Simulation summary

| Formula | Symmetry | Case | Theory | Remark | Result |
|---|---|---|---|---|---|
| niobium(III) nitride | P-6m2 | Cu in solid solution, rich limits set by the pure elements or spontaneous vacancies, ignoring other compounds | RPBE on r²SCAN geometries | the same calculation in r2SCAN missed its lab check | activation energy for Nb-vacancy-mediated diffusion at equilibrium under Nb-rich conditions, referenced to the most stable site 4.83 eV; Q (V_N mechanism, equilibrium, Nb-rich, from the most stable site) 5.44 eV; Q (V_Nb mechanism, equilibrium, N-rich, from the most stable site) 2.92 eV; activation energy for N-vacancy-mediated diffusion at equilibrium under N-rich conditions, referenced to the most stable site 11.17 eV |
| niobium subnitride | P-31m | Ag in solid solution, rich limits set by the pure elements or spontaneous vacancies, ignoring other compounds | RPBE on r²SCAN geometries | the same calculation in r2SCAN missed its lab check | activation energy for Nb-vacancy-mediated diffusion at equilibrium under Nb-rich conditions, referenced to the most stable site 5.53 eV; Q (V_Nb mechanism, equilibrium, N-rich, from the most stable site) 4.31 eV |